Calculated properties

compound & symmetry & case & method & distance from the K atom to its nearest neighbour, C (charge +1) [Å] & displacement of the K atom from the lattice site (charge +1) [Å] & distance from the K atom to its nearest neighbour, C (charge 0) [Å] & displacement of the K atom from the lattice site (charge 0) [Å] & distance from the K atom to its nearest neighbour, C (charge -1) [Å] & displacement of the K atom from the lattice site (charge -1) [Å] \\
\hline
C & Fd-3m & K on C's site & DD-RSH-CAM & 1.83 & 0.40 & 1.76 & 0.56 & 1.95 & 0.28 \\